Task: estimate the DD-r2SCAN result for Sc on Al's site next to a vacancy of Al in wurtzite AlN (space group P63mc) (net spin 2 μB at charge -1 and 1 μB at charge -2).
Answer: configuration coordinate displacement ΔQ for the -1/-2 transition 1.30 amu^½ Å and largest atomic displacement between the -1 and -2 charge states 0.15 Å

Task: estimate the r2SCAN+rVV10 on rev-vdW-DF2 geometries result for an ordered monolayer of the silanetriol C10H7F17O3Si (O-H* + R-Si(OH)3 → O-Si(OH)2R* + H2O, R = 1H,1H,2H,2H-perfluorodecyl) on Si(111), with one OH on each top Si atom (3.13 molecules per nm², 2 per cell) (remark: not checked against measurements; the silanes aren't cross-linked).
Answer: energy of reaction per attached molecule starting from the unfunctionalised substrate and the gas (negative if downhill) -1.81 eV

Task: estimate the r2SCAN result for the Al-N pair (Al on Ru's site and interstitial N) in Ru (space group P63/mmc) (96-site supercell) (remark: not checked against measurements; the interaction reaches far, so further shells and periodic images may matter; only an order of magnitude, with no vibrational entropy).
Answer: log₁₀ K_eq for the pairing reaction X + Y ⇌ XY at 100 °C (dilute limit, concentrations normalized per host atom) 6.3 and log₁₀ K_eq for the pairing reaction X + Y ⇌ XY at 400 °C (dilute limit, concentrations normalized per host atom) 3.9

Q: What does PBEsol on HSE06 geometries give for a vanadium substitutional on Si in beta-SiC (3C polytype, charge 0, spin 1/2, about D2d symmetry, nucleus: C with 4 Si at 1.88 to 1.89 Å, 4.75 Å from the atom with the most spin, mean of 4 alike) (remark: not a gapped ground state in this method)?
A: The isotropic ¹³C hyperfine coupling constant is 1.27 MHz, the dipolar ¹³C hyperfine coupling constant T (A∥ = a_iso + 2T) is -0.08 MHz and the atomic spin population (Voronoi partitioning) is -0.001 electrons.

Task: estimate the r2SCAN+rVV10 on rev-vdW-DF2 geometries result for an ordered monolayer of the amine C4H11N (R-NH2 → RNH2*, R = butyl) on bare Ag(111) (5.56 molecules per nm², 2 per cell) (remark: not checked against measurements; not every molecule is bonded to the surface).
Answer: energy of reaction per attached molecule starting from the unfunctionalised substrate and the gas (negative if downhill) -0.89 eV

Q: What does r2SCAN molecular dynamics give for the recoil ejection of ZrF from the surface of fluorinated monoclinic ZrO2(-111), with 18.0 F per nm² (kick along the outward normal to the group ZrF as a whole with ligands that it shared with its neighbours, which has 3 Zr-O, 3 Zr-F and 1 F-Zr bonds to the surface and whose Zr lies 2.30 Å below the highest atom, 1.33 nm² cell at 0 K, one trajectory after a recoil of 17.5 eV, the departing fragment being the kicked atoms with any ligands that hung on them, less any that have broken away) (remark: may be off, as the trajectory didn't conserve energy well)?
A: The rise of the leaving fragment at t = 365.72 fs is 6.50 Å.

Q: What does rev-vdW-DF2 give for cyclo[C(O)CH2CH2CCHCH2CH2CH]* + * → cyclo[C(O)CCH2CH2CHCCH2CH2]* + H* over Pt(111) (remark: not checked against measurements)?
A: The ΔE_rxn (species adsorbed separately) is -0.11 eV.

Q: What does HSE06 give for an interstitial C atom (C_i) in α-Ge (at the measured lattice, charge +1, spin 1/2, about C2v symmetry, nucleus: Ge with 4 Ge at 2.39 to 2.45 Å, 3.53 Å from the atom with the most spin, mean of 2 alike) (remark: the isotropic part lacks core polarization)?
A: The ⁷³Ge hyperfine principal value A_1 (ordered by increasing magnitude) is -9.53 MHz, the intermediate-magnitude principal value of the ⁷³Ge hyperfine tensor is -9.70 MHz and the ⁷³Ge A-tensor eigenvalue of largest magnitude is -17.2 MHz.

Q: What does PBEsol give for adsorbed atomic C on the (111) surface of Ir (space group Fm-3m) (unreconstructed, with the B step (close-packed, with a triangular microfacet), on the vicinal (332) surface with terraces 12.5 Å wide, one C per 8.1 Å of step, with C at the step, bonded to 2 Ir of the step's edge) (remark: not checked against measurements; on a coarse k-mesh; may be a saddle)?
A: The energy above the most favorable binding site at the step is 0.25 eV.

Task: estimate the r2SCAN+rVV10 result for tetragonal (P42/nmc) Hf0.75Zr0.25O2 with Ti on 6.25% of the cation sites (stress-free, one quasi-random Hf23Zr7Ti2O64 cell).
Answer: effective coordination number of Ti 4.3, mean bond length around Ti 1.887 Å, effective coordination number of Hf 6.4, mean bond length around Hf 2.126 Å, effective coordination number of Zr 6.7 and mean bond length around Zr 2.149 Å

Task: estimate the PW6B95-D3(BJ)//ωB97X-D3(BJ) result for the reactant-side complex (gas-phase protolysis, NbF4I + HI → NbF3I2 + HF) (multiplicity: singlet) (remark: not checked against measurements).
Answer: enthalpy minus the summed enthalpies of the isolated reactants, all at 298 K -19.2 kJ/mol

Task: estimate the r2SCAN result for an O vacancy holding one H (charge 0; as H on metal; the missing O was bonded to 4 In; nearest metals In at 2.0 Å, In at 2.3 Å, In at 2.4 Å, Ga at 3.4 Å and Ga at 3.6 Å) in amorphous In-Ga-O with In:Ga = 1:2 (remark: not checked against measurements; a learned potential made the glass; it may ionize in a larger cell; this form is never the stable one in HSE06).
Answer: overall ESR hyperfine broadening from In, Ga and H nuclei (standard deviation σ) 322.8 mT, overall ESR hyperfine broadening from In, Ga and H nuclei (standard deviation σ, single dominant nucleus excluded) 73.4 mT and spin participation ratio (as a fraction of a cell of about 180 atoms) 0.151

Q: What does HSE06 give for an interstitial Ta atom (Ta_i) in monoclinic HfO2 (space group #14) (lowest formation energy configuration for each q) (remark: not checked against measurements)?
A: The acceptor ionization energy (0/1-) is 5.01 eV, the pressure coefficient of ε(0/-1) − E_V is 8 meV/GPa and the ∂(E_CBM − ε(0/-1))/∂P is -8 meV/GPa.

Task: estimate the binary-encounter-Bethe (BEB) theory on G0W0 levels//ωB97X-D3(BJ) result for gaseous BH2(NEtMe) (name: (ethylmethylamino)borane) (remark: not checked against measurements).
Answer: electron-impact TICS at 10 eV 0.0235 Å², electron-impact TICS at 12 eV 0.301 Å², electron-impact TICS at 15 eV 1.47 Å², electron-impact TICS at 20 eV 4.55 Å², electron-impact TICS at 30 eV 9.17 Å² and electron-impact TICS at 50 eV 12.9 Å²

Task: estimate the r2SCAN result for a Zn atom (bonded to 4 O; 3.05 Å from the defect) at an O vacancy (charge +2; the missing O was bonded to 3 In; nearest metals In at 2.1 Å, In at 2.1 Å, In at 2.7 Å, Zn at 3.0 Å and In at 3.8 Å) in amorphous In-Zn-O with In:Zn = 5:1 (remark: not checked against measurements; a learned potential made the glass; without the cell's charged background, about 0.2 eV higher per unit of positive charge; with the core hole its sign may differ).
Answer: Zn 1s XPS binding energy shift (initial-state approximation) referenced to the mean of all Zn sites in the defect-free film 0.09 eV and change in the atom's initial-state Zn 1s binding energy on introducing the defect -0.01 eV

Q: What does r2SCAN+rVV10 give for a C atom (bonded to O and 2 C, and to O of the surface) of intact adsorbed acetylacetone (enol) on bare hexagonal La2O3(0001) (coverage 0.83 per nm²) (remark: at best metastable, as a reacted form is lower)?
A: The d_C-O is 1.43 Å, the shortest C-C bond distance is 1.51 Å, the longest C–C bond is 1.52 Å, the r(C_ads–O_surf) is 1.43 Å and the z coordinate relative to the highest non-hydrogen atom of the slab without adsorbate is 1.7 Å.